Ti3Co3Si2Ge [P-6]
functional: DFT (r2SCAN)
DOS within ~0.4 eV of E_F: 0.660 states/eV per atom

IrRhAl2 [#123], neutral Al-on-Rh antisite (Al_Rh), 32-site supercell
functional: DFT (PBEsol)
DOS within ~0.4 eV of E_F: 0.321 states/eV per atom

Ta2WRu [#123], Hf-for-Ta substitution (Hf_Ta), 1 out of 16
functional: DFT (r2SCAN)
DOS within ~0.4 eV of E_F: 0.454 states/eV per atom

Nb5Se2S2 [#12]
functional: DFT (PBEsol)
DOS within ~0.4 eV of E_F: 0.517 states/eV per atom

ZrSnS2TeSe, sheet
functional: DFT (PBE)
remark: doubtful
DOS within ~0.4 eV of E_F: 0.240 states/eV per atom

YNiAl [#157]
functional: rSCAN
DOS within ~0.4 eV of E_F: 0.684 states/eV per atom

ZrTiH2 [Pm]
functional: vdW-DF-cx
DOS within ~0.4 eV of E_F: 0.617 states/eV per atom

cubic Laves phase ScNi2, Cu-for-Ni substitution (Cu_Ni), 1 out of 16
functional: rVV10
DOS within ~0.4 eV of E_F: 0.782 states/eV per atom

Rh3Te4 [#12]
functional: LAK
DOS within ~0.4 eV of E_F: 0.457 states/eV per atom

Hf3TiC4 [#221], Si-for-C substitution (Si_C) (next to 4 Hf and 2 Ti), 1 out of 16
functional: DFT (r2SCAN)
DOS within ~0.4 eV of E_F: 0.141 states/eV per atom

PtCuAl3 [#156], neutral Pt self-interstitial (Pt_i), 30-site supercell
functional: DFT (PBE)
DOS within ~0.4 eV of E_F: 0.224 states/eV per atom

Pd2Si [#62], neutral vacancy on the Si sublattice (V_Si), 24-site supercell
functional: DFT (PBEsol)
DOS within ~0.4 eV of E_F: 0.288 states/eV per atom

MgIn2As [Cm]
functional: WC
DOS within ~0.4 eV of E_F: 0.273 states/eV per atom

Ca5Si3 [#69], Ni-for-Si substitution (Ni_Si) (8-fold site), 1 out of 12
functional: DFT (PBEsol)
DOS within ~0.4 eV of E_F: 0.482 states/eV per atom

Ta2W3Ge5Si5 [#8]
functional: DFT (r2SCAN)
DOS within ~0.4 eV of E_F: 0.223 states/eV per atom

TaMoS2Se2 [P-6m2]
functional: DFT (LDA)
remark: doubtful
DOS within ~0.4 eV of E_F: 0.395 states/eV per atom

Ta2MoCN2 [#6]
functional: SCAN
DOS within ~0.4 eV of E_F: 0.123 states/eV per atom

Ta2GaC MAX phase, N-for-C substitution (N_C), 1 out of 8
functional: WC
DOS within ~0.4 eV of E_F: 0.359 states/eV per atom

MoSi2 [#69]
functional: AM05
DOS within ~0.4 eV of E_F: 0.126 states/eV per atom

W3SiC4 [#215]
functional: revPBE
DOS within ~0.4 eV of E_F: 0.520 states/eV per atom
mixing enthalpy with respect to F-43m SiC and F-43m WC: 155.0 meV per atom

Rb2SbCl6 [#225], neutral O interstitial (O_i), 36-site supercell
functional: DFT (LDA)
DOS within ~0.4 eV of E_F: 0.174 states/eV per atom

LuRu2Si2 [#139]
functional: r2SCAN+rVV10
DOS within ~0.4 eV of E_F: 0.430 states/eV per atom

ZrRuSi [#189]
functional: DFT (PBE)
remark: doubtful
DOS within ~0.4 eV of E_F: 0.470 states/eV per atom

Hf2TiNbN4 [Pmmm], neutral O interstitial, 32-atom cell
functional: DFT (PBEsol)
DOS within ~0.4 eV of E_F: 0.357 states/eV per atom

W2B [I4/mcm]
functional: DFT (PBE)
DOS within ~0.4 eV of E_F: 0.545 states/eV per atom

Nb2MoCN2 [P-6m2], Ru substituting for Mo, 1 in 4
functional: DFT (r2SCAN)
DOS within ~0.4 eV of E_F: 0.367 states/eV per atom

Ca2Si3C [#155], neutral vacancy on the C sublattice (V_C), 24-site supercell
functional: DFT (r2SCAN)
DOS within ~0.4 eV of E_F: 0.250 states/eV per atom

SnGe [Iba2]
functional: rSCAN
DOS within ~0.4 eV of E_F: 0.201 states/eV per atom

Zr5Al2C3 [#12]
functional: DFT (r2SCAN)
DOS within ~0.4 eV of E_F: 0.298 states/eV per atom

Ti3CN2 [#164], Sn-for-Ti substitution (Sn_Ti) (next to 6 N), 1 out of 12
functional: DFT (PBE)
DOS within ~0.4 eV of E_F: 0.415 states/eV per atom

PtCo2NiAl4 [#123]
functional: DFT (PBE)
DOS within ~0.4 eV of E_F: 0.487 states/eV per atom
mixing enthalpy with respect to P4/mmm PtNi3Al4 and P4/mmm PtCo3Al4: 3.938 meV per atom

HfTi2VO8 [#35]
functional: DFT (r2SCAN)
DOS within ~0.4 eV of E_F: 0.076 states/eV per atom
near-E_F spin polarization: 98.27 %
largest atomic spin magnetic moment: 0.796 Bohr magnetons